First-principles data

PtNi<sub>2</sub>Al<sub>3</sub>(10-10) slab [P-3m1], 7.2 Å thin film / HISS (remark: doubtful: it includes the strain energy of another functional's geometry) / γ<sub>surf</sub> 1.96 J m⁻²
FeCo<sub>3</sub>N [R-3m] / DFT (r2SCAN) / cell parameter a 5.261 Å / c-axis lattice parameter 6.446 Å / calculated density 7.953 g cm⁻³ / mean nearest-neighbour distance 2.014 Å / average bond length from Fe to its 12 closest atoms 2.631 Å
fcc nickel, Ga substitutional, sublattice concentration 1/27 / TM (remark: doubtful: it includes the strain energy of another functional's geometry) / substitution energy E<sub>sub</sub> -1.19 eV
AgSn2Se3 [Immm], (010) surface, 5.7 Å film / DFT (LDA) (remark: doubtful) / D(E) averaged from about 0.2 eV below to about 0.2 eV above E<sub>F</sub> 0.457 states/eV per atom